First-principles data

We ran PET-MAD-S 1.6 (machine-learned potential) on cubic Ti₂Ru₆C [Fm3̄m, no. 225] and found that its enthalpy of formation is -0.3 eV/atom. We ran r²SCAN on orthorhombic Cd₈SSe₂Te₅ [Pmm2, no. 25] and found that its enthalpy of formation is -0.6 eV/atom. When C6H10INPbS2 [P-1] is calculated with r2SCAN+D3(BJ), the enthalpy of formation is -0.2 eV/atom. We ran GGA-PBEsol on monoclinic KAuCdSe₂ [P2/c, no. 13] and found that its enthalpy of formation is -0.6 eV/atom. When monoclinic Sr₃In₂Ge₄ [C2/m, no. 12] is calculated with GGA-PBEsol, the enthalpy of formation is -0.5 eV/atom. We ran MACE-MPA-0 (machine-learned potential) on SnGe2Si3N8 [Pm] and found that its enthalpy of formation is -0.5 eV/atom. When trigonal Zn₃Se₂Te [P3m1, no. 156] is calculated with HSE, the enthalpy of formation is -0.8 eV/atom. We ran GGA-PBEsol on cubic Be₃CdS₄ [P4̄3m, no. 215] and found that its enthalpy of formation is -0.9 eV/atom. We ran rev-vdW-DF2 on monoclinic Ge₂ZrF₈ [C2/m, no. 12] and found that its enthalpy of formation is -2.9 eV/atom. We ran r2SCAN+rVV10 on trigonal NbSn₂Se₂Te₄ [P3m1, no. 156] and found that its enthalpy of formation is -0.2 eV/atom. When K2CdGeO4 [I-4] is calculated with r²SCAN, the enthalpy of formation is -1.8 eV/atom. When rhombohedral Cs₃In₃P₂ [R3̄m, no. 166] is calculated with r²SCAN, the enthalpy of formation is -0.1 eV/atom. We ran GGA-PBEsol on Fe4Si3Ge5 [C2] and found that its enthalpy of formation is -0.1 eV/atom. When Mg2PbHg4Te7 [R3m] is calculated with LDA (remark: doubtful: it includes the strain energy of another functional's geometry), the enthalpy of formation is -0.3 eV/atom. When tetragonal Fr₂PdF₅ [P4/mmm, no. 123] is calculated with GGA-PBEsol, the enthalpy of formation is -2.1 eV/atom. We ran GGA-PBEsol on monoclinic Li₂Se₂AsPS₂ [Pm, no. 6] and found that its enthalpy of formation is -0.6 eV/atom. We ran PET-OMat-S (machine-learned potential) on Mg2ZrAg [I4/mmm] and found that its enthalpy of formation is 0.0 eV/atom. We ran SevenNet-0 (machine-learned potential) on tetragonal Zr₄FeCu₃ [P4/mmm, no. 123] (remark: doubtful: it relaxed to a cell whose proportions differ from the given one's by over 8%) and found that its enthalpy of formation is -0.1 eV/atom. When rhombohedral Y₂MnCo₃ [R3̄m, no. 166] is calculated with N12, the enthalpy of formation is -0.2 eV/atom. When YIrSi3 [I4mm] is calculated with LDA (remark: doubtful: it includes the strain energy of another functional's geometry), the enthalpy of formation is -0.9 eV/atom. We ran LDA on monoclinic Mo₃S₄Se₂ [Cm, no. 8] (remark: doubtful: it includes the strain energy of another functional's geometry) and found that its enthalpy of formation is -1.0 eV/atom. We ran RPA@r2SCAN on cubic Rh₂AgGe [Fm3̄m, no. 225] and found that its enthalpy of formation is -0.2 eV/atom. When monoclinic SbAlBr₆ [C2/m, no. 12] is calculated with vdW-DF-C09, the enthalpy of formation is -1.1 eV/atom. We ran GGA-PBEsol on rhombohedral RbDyO₂ [R3̄m, no. 166] and found that its enthalpy of formation is -2.7 eV/atom. When Pt2CuZn [Cmmm] is calculated with HSE (remark: doubtful: it includes the strain energy of another functional's geometry), the enthalpy of formation is -0.5 eV/atom. When W3TiS6Te2 [Imm2] is calculated with rVV10, the enthalpy of formation is -0.7 eV/atom. When tetragonal La₅CSe₄ [I4, no. 79] is calculated with r2SCAN+SOC, the enthalpy of formation is -1.9 eV/atom. When rhombohedral InGa₆N₄As₃ [R3m, no. 160] is calculated with vdW-DF (remark: doubtful: it includes the strain energy of another functional's geometry), the enthalpy of formation is -0.1 eV/atom. When orthorhombic MoNbS₄ [Pmma, no. 51] is calculated with PET-OMAD-S (machine-learned potential) (remark: doubtful: it includes the strain energy of another functional's geometry), the enthalpy of formation is -1.1 eV/atom. We ran GGA-PBEsol on trigonal Pb₃SrTa₂S₉ [P3̄m1, no. 164] and found that its enthalpy of formation is -0.8 eV/atom. We ran LDA on rhombohedral Au₃Ga [R3, no. 146] (remark: doubtful: it includes the strain energy of another functional's geometry) and found that its enthalpy of formation is -0.1 eV/atom. We ran GGA-PBEsol on monoclinic PbCd₂S₃ [C2/c, no. 15] and found that its enthalpy of formation is -0.5 eV/atom.